- dissociative attachment of a free electron to TiF(OH)3 (gas phase, products Ti(OH)3⁻ and F): CCSD(T)//ωB97X-D3(BJ) (remark: not checked against measurements) 0 K thermochemical limit for the reaction 5.54 eV
- H loss from N(CH3)2* to give CH3NCH2* and H* on the Si-terminated (210) facet of HfSi (axis convention b < c < a): optB88-vdW//rev-vdW-DF2 (remark: the same calculation in rev-vdW-DF2 missed its lab check) activation energy from the adsorbed reactant 0.95 eV